DFT results

r²SCAN gives the ZrSr4O6 (11-20) surface [R-3c] an E_vac − E_VBM of 4.10 eV. r²SCAN+rVV10 predicts that Sc8As4Se3 [C2/m] has a density ρ of 4.70 g/cm3, a decomposition energy (negative if stable) of 55 meV/atom, a cohesive energy of the solid of 5.21 eV/atom and a N(EF) of 0.47 per eV per atom. r²SCAN gives the (010) surface of La3Bi2Te [Immm] a work function Φ of 3.03 eV. r²SCAN gives Al4NiNd [Cmcm] an atomic volume of 17.8 Å³ per atom. HSE06 predicts that Cu2ZnSiS4 (copper zinc silicon sulfide) [Pc] has a theoretical bandgap energy of 3.10 eV. When Cu2ZnSiS4 (orthorhombic, wurtzite-derived, Pmn21) is measured, the band gap is 2.94 eV. r²SCAN gives Al6Fe6Sc [Immm] a magnetisation μ0M of 0.76 T, an abs(P(EF)) of 1 % and an energy of the lowest non-ferromagnetic order relative to the ferromagnetic state of 5 meV per magnetic atom. HSE06+D3 gives chalcopyrite MgSnAs2 [I-42d] a theoretical lowest direct bandgap of 1.47 eV, a density ρ of 4.60 g/cm3 and a decomposition energy (negative if stable) of 19 meV/atom. r²SCAN+rVV10 predicts that AgRhTe4 [P21/c] has an elastic shear modulus of 34 GPa and an E-modulus of 88 GPa. r²SCAN, against HSE06's band edges gives interstitial Zn in Al4SnO7 [Pmn21] a donor level below the CBM of 1.49 eV and a trap depth of the deepest defect level, relative to the nearest band edge of 2.22 eV. r²SCAN+rVV10 gives the Hf4SiC2 (023) surface [Cmcm] a surface energy γ of 2.47 J m⁻². PBEsol predicts that MnP-type iridium monosilicide has a theoretical bandgap energy of 0.00 eV. r²SCAN predicts that Ga4Co3Mn [P4/mmm] has a theoretical bandgap energy of 0.00 eV.